hexagonal La2O2S, +2.4% biaxial strain in (0001), no Poisson relaxation by r2SCAN => average nearest-neighbor distance 2.531 angstrom, shortest La–X distance (X in the first shell) 2.388 angstrom, largest La–ligand distance in the first coordination shell 2.480 angstrom
Nb3Ti (space group P4/mmm, #123), with the lattice vectors of TiW3 by PBEsol => average nearest-neighbor distance 2.723 angstrom, average distance from the Nb site to its 8 nearest neighbors 2.724 angstrom
NiCuWTi (space group F-43m, #216), with the lattice vectors of TiWMoNi by PBEsol => average nearest-neighbor distance 2.646 angstrom, average distance from the Cu site to its 8 nearest neighbors 2.646 angstrom
rock-salt YS (space group Fm-3m), +1.6% biaxial strain in the (001) plane, other dimensions held by PBEsol => average nearest-neighbor distance 2.729 angstrom, shortest S–X distance (X in the first shell) 2.729 angstrom, largest S–ligand distance in the first coordination shell 2.773 angstrom
antifluorite Be2C, +1.6% biaxial strain in (001), no Poisson relaxation by PBEsol => average nearest-neighbor distance 1.886 angstrom, shortest C–X distance (X in the first shell) 1.886 angstrom, largest C–ligand distance in the first coordination shell 1.886 angstrom
PdTi (space group P4/mmm), on the lattice of PdCd by PBEsol => average nearest-neighbor distance 2.807 angstrom, average distance from the Ti site to its 12 nearest neighbors 2.872 angstrom
K2Se (space group Fm-3m, #225), with the lattice vectors of K2Te by PBEsol => average nearest-neighbor distance 3.494 angstrom, average distance from the Se site to its 8 nearest neighbors 3.494 angstrom
KAs4O6Br (space group P6/mmm, #191), with the lattice vectors of KAs4O6Cl by r2SCAN => average nearest-neighbor distance 2.060 angstrom, average distance from the Br site to its 24 nearest neighbors 3.714 angstrom
MoTiTa (space group P3m1, #156), with the lattice vectors of TaWMo by PBEsol => average nearest-neighbor distance 2.719 angstrom, average distance from the Ti site to its 8 nearest neighbors 2.772 angstrom
AgAl3 (space group Pm-3m), on the lattice of CuAl3 by PBEsol => average nearest-neighbor distance 2.754 angstrom, average distance from the Ag site to its 12 nearest neighbors 2.754 angstrom
α-NaFeO2-type BiKS2, with the lattice vectors of TlBiS2 by PBEsol => average nearest-neighbor distance 2.902 angstrom, average distance from the K site to its 6 nearest neighbors 3.130 angstrom
AgPd (space group P4/mmm, #123), with the lattice vectors of PdZn by PBEsol => average nearest-neighbor distance 2.625 angstrom, average distance from the Ag site to its 12 nearest neighbors 2.705 angstrom